Computed values

We ran r²SCAN+rVV10 on the reaction Si-O + H2O → Si-OH + H-O of one molecule with one Si-O bond in amorphous SiOCN with 11% H (modelled as Si40O40N18C10H14) (at one 1.65 Å bond picked for a low transition state, with the attacked Si bonded to 2 O and 2 N, and the leaving O to 2 Si at an angle of 134° to the bond) (remark: not checked against measurements; the glass is a bond-switching model) and found that its reactant complex energy with respect to the isolated molecule and the empty glass is -0.65 eV.
When the reaction Nb-O + H2O → Nb-OH + H-O of one molecule with one Nb-O bond in non-crystalline Nb2O5 (single reaction site chosen for low ETS and low E_product, 1.86 Å bond, first shell of attacked Nb: 5 O, of leaving O: 2 Nb, θ(Nb–O–Nb) = 110°) is calculated with rev-vdW-DF2 on r²SCAN+rVV10 geometries (remark: not checked against measurements; a learned potential made the glass; other bonds change too; the search is unsure in glasses with a metal; counted from a lower form of the glass), the reactant complex energy with respect to the isolated molecule and the empty glass is -0.90 eV.
We ran r²SCAN on r²SCAN+rVV10 geometries on the reaction Si-N + H2 → Si-H + H-N of one molecule with one Si-N bond in amorphous hydrogenated silicon nitride (SiN:H) with 20 atomic percent hydrogen (simulation cell Si44N62H26) (one bond chosen for a low-lying TS, d(Si–N) = 1.88 Å, ∠Si–N–Si = 119° and 129° from this bond, 4 N on the attacked Si, 3 Si on the leaving N) (remark: not checked against measurements; the glass is a bond-switching model; counted from a lower form of the glass) and found that its reactant complex energy with respect to the isolated molecule and the empty glass is 0.40 eV.
We ran PBE0-D3(BJ) on r²SCAN+rVV10 geometries on the reaction Si-C + H2O → Si-OH + H-C of one molecule with one Si-C bond in organosilicate glass (SiCOH) with CH2 as a quarter of its bridges (modelled as Si32C16O48H32) (at one 1.87 Å bond picked as typical, with the attacked Si bonded to 2 O and 2 C, and the leaving C to 2 H and 2 Si at angles of 108°, 108° and 120° to the bond) (remark: not checked against measurements; the glass is a bond-switching model) and found that its reactant complex energy with respect to the isolated molecule and the empty glass is -0.38 eV.
We ran r²SCAN on r²SCAN+rVV10 geometries on the reaction P-O + HF → P-F + H-O of one molecule with one P-O bond in BPSG dielectric containing three boron and two phosphorus atoms per 14 silicon atoms (represented by Si28B6P4O75) (one typical site, d(P–O) = 1.57 Å, ∠P–O–Si = 134°, attacked P coordination 4 O, leaving O coordination 1 P + 1 Si) (remark: not checked against measurements; the glass is a bond-switching model) and found that its reactant complex energy with respect to the isolated molecule and the empty glass is -0.51 eV.
We ran PBE0-D3(BJ) on r²SCAN+rVV10 geometries on the reaction Si-O + HCl → Si-Cl + H-O of one molecule with one Si-O bond in Si27C18O45H54 supercell representing low-k OSG (SiCOH) with 2 terminal methyls per 3 Si (site selected as typical, Si–O distance 1.62 Å, first shell of 4 O for the attacked Si and 2 Si for the leaving O, Si–O–Si = 139°) (remark: not checked against measurements; the glass is a bond-switching model) and found that its reactant complex energy with respect to the isolated molecule and the empty glass is -0.40 eV.
When the reaction Si-H + HF → Si-F + H2 of one molecule with one Si-H bond in H12Si108 model of a-Si:H with 10% H (at one 1.49 Å bond picked for a low transition state, with the attacked Si bonded to H at 1.49, H at 1.49, Si at 2.30 and Si at 2.30 Å, and the leaving H to Si at 1.49 Å, the 2nd of 2 such) is calculated with rev-vdW-DF2 on r²SCAN+rVV10 geometries (remark: not checked against measurements; a learned potential made the glass; some cells of the glass have a lower form), the reactant complex energy with respect to the isolated molecule and the empty glass is -0.40 eV.
We ran r²SCAN+rVV10 on the reaction Si-O + HF → Si-F + H-O of one molecule with one Si-O bond in amorphous SiOₓ with x = 1.75 (modelled as Si40O70) (at one 1.63 Å bond picked as typical, with the attacked Si bonded to 3 O and 1 Si, and the leaving O to 2 Si at an angle of 147° to the bond) (remark: not checked against measurements; the glass is a bond-switching model) and found that its reactant complex energy with respect to the isolated molecule and the empty glass is -0.42 eV.